Computed values

1. monoclinic LaVO4: r2SCAN shifted to the HSE06 gap refractive index at 589 nm for light polarized along b 2.07, refractive index at 589 nm normal to the ab plane 2.08, a-axis refractive index at 589 nm 2.19
2. hexagonal VCoIr in P6_3/mmc, no. 194: r2SCAN real part of the dielectric constant at a wavelength of 633 nm 17, ε″(633 nm) 45
3. tetragonal Ba2Sr2Sb2S in I4/mmm, no. 139: r2SCAN + SOC valence-band spin splitting 0.00 meV, spin-splitting parameter α of the valence band 0.00 eV Å, conduction band spin-splitting energy 0.00 meV, SOC-induced spin-splitting parameter α (conduction band) 0.00 eV Å
4. monoclinic Ba6AgIn2N in P2_1/c, no. 14: r2SCAN heat of formation -0.43 eV per atom